Simulation summary

HSE gives a neutral Si vacancy (next to 1 Mo, 5 Si and 4 W) in TaWMoSi6 (space group I4mm) (36-atom cell, from the pure elements) (remark: doubtful: it includes the strain energy of another functional's geometry) a defect formation energy of 3.41 eV. optB86b-vdW gives the (010) surface of HfRhAs (space group Pnma) (7.8 Å film) a near-Fermi-level density of states (DOS, window half-width ≈ 0.2 eV) of 0.552 states/eV per atom. r2SCAN+rVV10 predicts that a phosphorus dopant on a sulfur site (PS) (site 2 of 3) in magnesium sulfide (space group P6$_{3}$mc, no. 186) (1/24 substitution) has a net magnetic moment of the simulation cell (spin only) of 1 μB and a largest single-site spin moment (m$_{max}$) of 0.327 μB. HSE gives ScCo$_{2}$Sn (space group P4/mmm, no. 123) a transverse wave speed c$_{T}$ in a polycrystalline solid of 3.002 km/s and a θ$_{D}$ from elastic constants of 393.2 K. GGA-PBEsol predicts that Y$_{2}$Ir$_{3}$Ga (space group P6$_{3}$/mmc, no. 194) has a C$_{33}$ of 292.1 GPa, a C$_{44}$ of 48.70 GPa, a Poisson's ratio from the Hill-averaged bulk and shear moduli of 0.320, a polycrystalline longitudinal sound velocity of 4.620 km/s, a transverse wave speed c$_{T}$ in a polycrystalline solid of 2.380 km/s and a θ$_{D}$ from elastic constants of 305.7 K. r²SCAN predicts that ordered Rb$_{0.75}$K$_{1.25}$PdSSe (space group P1, no. 1) (remark: doubtful) has an electron effective mass of 0.66 m_0. r²SCAN predicts that a neutral barium vacancy (VBa) in BaAuGa (space group P2$_{1}$3, no. 198) (24-atom cell, μ$_{i}$ = μ$_{i}$(pure element)) (remark: doubtful: it includes the strain energy of another functional's geometry) has a defect formation energy of 2.70 eV. GGA-PBEsol predicts that Y$_{6}$Sb$_{5}$Se (010) (space group C2/m, no. 12) (12.8 Å slab) has a near-Fermi-level density of states (DOS, window half-width ≈ 0.2 eV) of 0.352 states/eV per atom. HSE predicts that an arsenic dopant on a nitrogen site (AsN) (site 1 of 4) in ordered Sc$_{0.125}$In$_{0.875}$N (space group C2/m, no. 12) (1/16 substitution) has a substitution energy E$_{sub}$ of 3.01 eV. r²SCAN gives a copper dopant on a cadmium site (CuCd) in wurtz-stannite AgCd$_{2}$GaS$_{4}$ (1/8 substitution) a net magnetic moment of the simulation cell (spin only) of 0.999 μB and a largest single-site spin moment (m$_{max}$) of 0.339 μB. HSE gives a (110) film of TaPd2Zn (about 8 Å thick, with Co for the outermost Pd) a computed band gap of 0.00 eV. r²SCAN predicts that CaYAgAl (110) (space group F-43m, no. 216) (12.8 Å slab) has a work function φ of 3.40 eV. rVV10 gives a zinc dopant on a bismuth site (ZnBi) (next to 3 S) in Bi$_{3}$Te$_{2}$S (space group P-3m1, no. 164) (1/18 substitution) (remark: doubtful) a substitution energy E$_{sub}$ of 0.16 eV. HSE gives Cu$_{4}$Al$_{3}$ (11-20) (space group R3m, no. 160) (5.4 Å slab) a near-Fermi-level density of states (DOS, window half-width ≈ 0.2 eV) of 0.323 states/eV per atom. BEEF-vdW predicts that FePd$_{6}$Zn$_{5}$ (100) (space group C2/m, no. 12) (13.0 Å slab) (remark: doubtful: it includes the strain energy of another functional's geometry) has a surface energy of 1.10 J/m2. PET-MAD-S 1.6 (machine-learned potential) gives ordered NbRhAs$_{0.75}$P$_{0.25}$ (space group Pm, no. 6) a G$_{VRH}$ of 65.41 GPa, an E$_{VRH}$ of 177.4 GPa, a maximum zone-centre phonon frequency ω$_{max}$ of the modelled cell of 388.5 cm-1, a mixing enthalpy with respect to Pnma NbRhP and Pnma NbRhAs of -3.520 meV/atom, a Poisson's ratio from the Hill-averaged bulk and shear moduli of 0.357 and a polycrystalline longitudinal sound velocity of 5.557 km/s.